{"formula": "ordered Ba2CN2BrI0.5Cl0.5", "sg": "P1", "xc": "TM", "effective mass of electrons [m_e]": 0.48}
{"formula": "LaScGa2", "sg": "Fm-3m", "case": "(110) face, slab thickness = 7.5 Å", "xc": "PET-OMat-S (machine-learned potential)", "surface energy σ [J m-2]": 0.9}
{"formula": "CoSb2-type rhodium diphosphide", "xc": "PBEsol", "formation enthalpy [eV per atom]": -0.8}
{"formula": "Ti4InSiC2", "sg": "P-6m2", "case": "boron-on-carbon substitution (BC), substituted fraction x = 1/8", "xc": "HSE06", "remark": "doubtful: it includes the strain energy of another functional's geometry", "ΔE_sub [eV]": 1.2}
{"formula": "Mg4Co", "sg": "C2/c", "case": "(001) face, slab thickness = 11.7 Å", "xc": "PBEsol", "density of states within about 0.2 eV of the Fermi energy [states/eV per atom]": 0.588, "spin polarization near the Fermi level [%]": -18.51, "largest local magnetic moment (spin contribution) [μ_B]": 0.985}
{"formula": "Ti3Pd4", "sg": "R-3", "case": "neutral Ti-on-Pd antisite (14-fold site), 28-atom cell", "xc": "r2SCAN", "average outward movement of the atoms coordinating the defect site [Å]": -0.011, "largest atomic shift in the host crystal [Å]": 0.357}
{"formula": "In5GaTeSe5", "sg": "P3m1", "case": "neutral H interstitial, 36-atom cell, from the pure elements", "xc": "rVV10", "energy of formation [eV]": 1.5}
{"formula": "C15 TiCo2", "sg": "Fd-3m", "xc": "LDA", "density of states within about 0.4 eV of the Fermi energy [states/eV per atom]": 1.418}
{"formula": "Ba2MgP2", "sg": "Cmc21", "case": "(100) face, slab thickness = 4.4 Å", "xc": "HISS", "calculated electronic band gap [eV]": 1.7}
{"formula": "Mn2SnPb3", "sg": "Fmm2", "xc": "MACE-MPA-0 (machine-learned potential)", "K0 [GPa]": 47}
{"formula": "TiVMoPt", "sg": "F-43m", "case": "(110) face, slab thickness = 6.5 Å", "xc": "MS0", "density of states within about 0.2 eV of the Fermi energy [states/eV per atom]": 0.964}
{"formula": "ordered MgW0.5Mo0.5O3", "sg": "R3", "case": "zinc-on-magnesium substitution (ZnMg) (site 1 of 2), substituted fraction x = 1/8", "xc": "r2SCAN", "lattice parameter along the a axis [Å]": 5.182, "c-axis length [Å]": 14.10, "average distance from the impurity site to the 6 nearest atoms [Å]": 2.206, "relative change in volume per atom [%]": 0.235}
{"formula": "SbTe", "sg": "P-3m1", "case": "molybdenum-on-antimony substitution (MoSb) (site 1 of 3), substituted fraction x = 1/18", "xc": "vdW-DF2", "remark": "doubtful: it includes the strain energy of another functional's geometry", "ΔE_sub [eV]": 0.8}
{"formula": "Ba2AuN", "sg": "R-3m", "case": "(11-20) face, slab thickness = 10.0 Å", "xc": "HSE12s+SOC", "ionization potential (IP) [eV]": 3.0}
{"formula": "KLi2SbSe4", "sg": "I-42m", "case": "(100) face, slab thickness = 10.5 Å", "xc": "HSE06", "calculated electronic band gap [eV]": 2.5}
{"formula": "Fe3CoNi12", "sg": "Amm2", "xc": "SevenNet-0 (machine-learned potential)", "VRH shear modulus G [GPa]": 59.68, "isotropic Young's modulus in the Voigt–Reuss–Hill (VRH) scheme [GPa]": 161.7, "highest Γ-point phonon frequency of the simulation cell [cm⁻¹]": 307.1, "mixing enthalpy with respect to I4/mmm CoNi3 and I4/mmm FeNi3 [meV atom⁻¹]": 2.854, "Poisson's ratio (Hill)": 0.355, "isotropic aggregate VP [km/s]": 5.488}
{"formula": "Gd12AsO17", "sg": "P31m", "xc": "HSE06", "calculated largest energy gap near the Fermi level [eV]": 2.202, "calculated E_gap (HOMO-LUMO) [eV]": 1.075, "largest local magnetic moment (spin contribution) [μ_B]": 6.963}
{"formula": "Ir2MnTe6", "sg": "C2/m", "xc": "PBEsol", "atomic volume [Å^3/atom]": 23}
{"formula": "Li2UBr6", "sg": "P-31c", "xc": "HISS", "remark": "not the ground state", "total magnetic moment per atom [μ_B/atom]": 0.2}
{"formula": "Zr3O", "case": "slab model of the (11-20) surface, ca. 11 Å thick, outermost zirconium exchanged for hafnium", "xc": "HSE06", "density of states within about 0.2 eV of the Fermi energy [states/eV per atom]": 0.456}
{"formula": "La2Pt4Ga3Si", "sg": "C222", "case": "neutral platinum vacancy defect (VPt) (site 3 of 3), cell size N_atoms = 30", "xc": "r2SCAN", "density of states within about 0.4 eV of the Fermi energy [states/eV per atom]": 0.516}
{"formula": "Cs2I3Br", "sg": "Cm", "xc": "CAM-B3LYP", "remark": "doubtful: the cell and its end members may not have kept one structure", "mixing enthalpy with respect to C2/m CsBr2 and C2/m CsI2 [meV atom⁻¹]": -27.49}
{"formula": "Mg2Y3Sc", "sg": "P4/mmm", "xc": "r2SCAN", "density of states within about 0.2 eV of the Fermi energy [states/eV per atom]": 1.329}
{"formula": "ZrRh3Ge2", "sg": "P63/mmc", "case": "(10-10) surface, 11.0 Å film", "xc": "HSE06", "work function φ [eV]": 4.6}
{"formula": "Cd2ZnSSe2", "sg": "Cmc21", "case": "(110) face, slab thickness = 12.4 Å", "xc": "HSE06", "mean nearest-neighbour distance [Å]": 2.449, "z_max − z_min of the slab's atomic positions [Å]": 12.69, "minimum nearest-neighbour distance [Å]": 2.354}
{"formula": "Ti5Ge3N", "sg": "P63/mcm", "case": "sulfur-on-nitrogen substitution (SN), substituted fraction x = 1/4", "xc": "r²SCAN+SOC", "ΔE_sub [eV]": 1.1}
{"formula": "Ta3W2Mo3", "sg": "Immm", "case": "(100) face, slab thickness = 6.4 Å", "xc": "PET-OMat-S (machine-learned potential)", "surface energy σ [J m-2]": 3.4}
{"formula": "ScZrTiNbC4", "sg": "Imma", "xc": "HSE12s+SOC", "density of states within about 0.4 eV of the Fermi energy [states/eV per atom]": 0.128}
{"formula": "Ti5Se4", "sg": "I4/m", "case": "In substituting for Ti (12-fold site), 1 in 15", "xc": "HSE06", "ΔE_sub [eV]": 2.2}
{"formula": "Fe7Ni2", "case": "slab model of the (0001) surface, approximately 7 Å thick, {111} in cubic notation, with ruthenium replacing the outermost iron", "xc": "PBEsol", "mean nearest-neighbour distance [Å]": 2.358, "vertical height h between the lowest and highest atoms [Å]": 6.179, "distance from a substituted site to the nearest host atom in the film [Å]": 2.360}
{"formula": "ordered Ga0.375Al0.625P0.625As0.375", "sg": "Cm", "case": "silicon-on-gallium substitution (SiGa) (site 3 of 3), substituted fraction x = 1/6", "xc": "PET-OMAD-S (machine-learned potential)", "ΔE_sub [eV]": 0.5}
{"formula": "Ba2Y2Bi2S", "sg": "I4/mmm", "xc": "r2SCAN", "lattice parameter along the a axis [Å]": 5.222, "c-axis length [Å]": 17.95, "density [g/cm3]": 6.123, "mean nearest-neighbour distance [Å]": 2.982, "minimum nearest-neighbour distance [Å]": 2.611}